First-principles data

At the r2SCANh level, MgZnIn₄Ge₂N₈ [P1, triclinic] shows a static dielectric constant of 11. According to r2SCAN meta-GGA, barium dititanate (BaTi₂O₅) [C2, monoclinic] has a static dielectric constant of 34. Experiment gives it a static permittivity of 163 (ceramic, 213 K, at 1 MHz). According to r2SCAN meta-GGA, HfTiSnO6 [Pna21] has a static dielectric constant of 25. According to r2SCAN meta-GGA, Ac₂CuSbTe₅ [Pnma, orthorhombic] has a static dielectric constant of 32. At the r2SCANh level, BaSrW₂O₂N₄ [Pc, monoclinic] shows a static dielectric constant of 26. According to r2SCAN+U, with HSE06's ε∞, chromium niobate (CrNbO₄) [C2/m, monoclinic] has a static dielectric constant of 13. Experiment gives CrNbO4 (P42/mnm) a static permittivity of 22 (ceramic, at 4 GHz). At the r2SCAN+rVV10 level, mercurous molybdate (Hg₂MoO₄) [P2/c, monoclinic] shows a static dielectric constant of 16. At the r2SCANh level, Mg₃ZnSi₃As₆Se [R3, rhombohedral] shows a static dielectric constant of 10.